* La4Ag3Au in P4/mmm: r²SCAN free-carrier plasma energy without interband screening 4.85 eV, smallest principal value of unscreened ħω_p 4.48 eV, energy of the lowest plasmon mode 10.53 eV, plasmonic FOM (−Re ε/Im ε) at 633 nm 0.18, solar absorptance at zero transmittance 41 %, visible light transmission (VLT) through a 10 nm film 32 %